Simulation summary

We ran PBEsol ΔSCF on r2SCAN+rVV10 geometries on a C atom (in C2H5Zn; bonded to 2 H, C and Zn) of the adsorbed product of the step N-H* + ZnEt2 → N-ZnEt* + C2H6 on AlN(10-10), with one NH2 on each top Al and one H on each top N (coverage 1.08 per nm²) (remark: not checked against measurements; the product may have lower forms) and found that its C 1s chemical shift relative to C bonded to 2 H, C and Zn in gas-phase Zn(C2H5)2 is -1.50 eV.
We ran PBEsol ΔSCF on r2SCAN+rVV10 geometries on a C atom (in C9H24HfN3; bonded to 2 H, N and C; one of 3 alike) of the adsorbed product of the step O-H* + Hf(NEtMe)4 → O-Hf(NEtMe)3* + HNEtMe on hydroxylated (0001) surface of α-Al₂O₃ with OH coverages of 5.1 nm⁻² (terminal) and 5.1 nm⁻² (bridging) (0.73 nm⁻² coverage) (remark: not checked against measurements; the product may have lower forms) and found that its C 1s binding energy shift relative to C bonded to 2 H, N and C in gas-phase Hf(NEtMe)4 is -0.44 eV.
We ran r2SCAN ΔSCF on r2SCAN+rVV10 geometries on a C atom (bonded to 3 H and N; one of 8 alike) of intact adsorbed Hf(NMe2)4 on clean (111) surface of palladium (0.95 nm⁻² coverage) (remark: not checked against measurements) and found that its core-level C 1s binding-energy shift (relative to C bonded to 3 H and N in gaseous Hf(NMe2)4, a mean over 8 such atoms, after adding the adsorbate-free surface's work function) is -0.83 eV, its initial-state part of the C 1s shift (relative to C bonded to 3 H and N in gaseous Hf(NMe2)4, a mean over 8 such atoms, after adding the adsorbate-free surface's work function) is 1.48 eV and its final-state (screening) part of the C 1s shift (relative to C bonded to 3 H and N in gaseous Hf(NMe2)4, a mean over 8 such atoms, after adding the adsorbate-free surface's work function) is -2.31 eV.
When a C atom (bonded to 3 H and C; one of 4 alike) of intact adsorbed Hf(NEtMe)4 on bare β-Si3N4(0001) (coverage 0.67 per nm²) is calculated with r2SCAN ΔSCF on r2SCAN+rVV10 geometries (remark: not checked against measurements; the surface is metastable, as it has a lower form; partly dissociated, with a bond stretched by over 18%), the C 1s photoelectron peak shift on the binding-energy scale, taking C bonded to 3 H and one C in vapor-phase TEMAH as zero is 0.34 eV, the ground-state (initial-state) contribution to the C 1s CLS relative to C bonded to 3 H and C in gas-phase Hf(NEtMe)4 is 1.31 eV and the ΔBE_final(C 1s) vs. gas-phase TEMAHf, C with 3 H and C neighbours is -0.97 eV.
When a C atom (in C6H14NSi; bonded to 3 H and Si; one of 2 alike) of the adsorbed product of the step O-H* + SiMe3(NC4H8) → O-SiMe2(NC4H8)* + CH4 on amorphous SiO₂ with a surface OH density of 4.1 nm⁻² (0.69 nm⁻² coverage) is calculated with r2SCAN ΔSCF on r2SCAN+rVV10 geometries (remark: not checked against measurements; one small patch, and a learned potential made the glass; the surface is metastable, as it has a lower form; the product may have lower forms), the core-level C 1s binding-energy shift (relative to C bonded to 3 H and Si in gaseous SiMe3(NC4H8)) is 0.33 eV.
When a C atom (in C8H10O2Ru; bonded to O and Ru; one of 2 alike) of the adsorbed product of the step Ru(dmbd)(CO)3 → Ru(dmbd)(CO)2* + CO (dmbd = 2,3-dimethylbutadiene) on hydroxylated (1̄11) surface of monoclinic HfO₂ with 2.3 terminal and 2.3 bridging OH groups per nm² (0.76 nm⁻² coverage) is calculated with HSE06 ΔSCF on r2SCAN+rVV10 geometries (remark: not checked against measurements; the product may have lower forms), the core-level C 1s binding-energy shift (relative to C bonded to O and Ru in gaseous Ru(dmbd)(CO)3) is -1.06 eV.
When Ge on Si's site next to vanadium (V, which isn't a vacancy) on Si's site in 4H-SiC (P63mc) (4H polytype, charge +1, on the Si site with 4 C at 1.89 to 1.90 Å and the Si site with 4 C at 1.88 to 1.89 Å, atom: C with 2 Si at 1.89 Å, 1 V at 1.92 Å and 1 Ge at 1.99 Å, 1.9 Å from the defect) is calculated with PBEsol ΔSCF on r2SCAN geometries (remark: such values missed their lab check), the C 1s binding energy shift with respect to the corresponding site in the pristine bulk is 0.50 eV and the C 1s core-level shift with respect to the site-averaged pristine bulk value is 0.53 eV.
When a C atom (in CH3O; bonded to 3 H and O) of reacted MeOH (split into CH3O (on Ti) and H (on Ti)) on clean (0001) surface of titanium (0.84 nm⁻² coverage) is calculated with PBEsol ΔSCF on r2SCAN+rVV10 geometries (remark: not checked against measurements; other products may be lower), the core-level C 1s binding-energy shift (relative to C bonded to 3 H and O in gaseous MeOH, after adding the adsorbate-free surface's work function) is -1.65 eV.
When a C atom (in C5H2F6O2; bonded to O and 2 C, and to Si of the surface) of reacted hexafluoroacetylacetone (enol) (inserted into a surface Si-Si bond) on Si(100)-(2×1), with one F on each dimer atom (coverage 0.85 per nm²) is calculated with PBEsol ΔSCF on r2SCAN+rVV10 geometries (remark: not checked against measurements; other products may be lower), the XPS chemical shift of C 1s referenced to C bound to O and 2 C in gaseous Hhfac, with bond lengths to heavy atoms of 1.31, 1.36 and 1.52 Å is -1.49 eV.
When a C atom (in C6H18N3Si; bonded to 3 H and N; C-N 1.48 Å; one of 5 alike) of reacted SiH(NMe2)3 (split into C6H18N3Si (on Ir) and H (on Ir)) on clean (111) surface of iridium (0.98 nm⁻² coverage) is calculated with r2SCAN ΔSCF on r2SCAN+rVV10 geometries (remark: not checked against measurements; other products may be lower), the work-function-corrected C 1s BE shift (adsorbate-free surface Φ added) relative to C coordinated to 3 H and one N in tris(dimethylamino)silane (TDMAS) vapor is -0.12 eV.
We ran r2SCAN ΔSCF on r2SCAN+rVV10 geometries on a C atom (bonded to 3 H and N; one of 6 alike) of intact adsorbed ZrCp(NMe2)3 on Mo(110)-(2×1) with 0.5 ML of O in threefold hollow sites (0.89 nm⁻² coverage) (remark: not checked against measurements; at best metastable, as a reacted form is lower) and found that its C 1s BE shift (adsorbate-free surface WF added, ref. C bonded to 3 H and N in ZrCp(NMe2)3 gas) is -0.49 eV and its initial-state part of the C 1s shift (relative to C bonded to 3 H and N in gaseous ZrCp(NMe2)3, after adding the adsorbate-free surface's work function) is 1.47 eV.
When a C atom (bonded to H, 2 C and Ru; one of 4 alike) of intact adsorbed tricarbonyl(1,3-cyclohexadiene)ruthenium on clean (0001) surface of cobalt (1.19 nm⁻² coverage) is calculated with r2SCAN ΔSCF on r2SCAN+rVV10 geometries (remark: not checked against measurements), the core-level C 1s binding-energy shift (relative to C bonded to H, 2 C and Ru in gaseous Ru(chd)(CO)3, a mean over 4 such atoms, after adding the adsorbate-free surface's work function) is -1.52 eV, the initial-state part of the C 1s shift (relative to C bonded to H, 2 C and Ru in gaseous Ru(chd)(CO)3, a mean over 4 such atoms, after adding the adsorbate-free surface's work function) is 0.71 eV and the final-state (screening) part of the C 1s shift (relative to C bonded to H, 2 C and Ru in gaseous Ru(chd)(CO)3, a mean over 4 such atoms, after adding the adsorbate-free surface's work function) is -2.23 eV.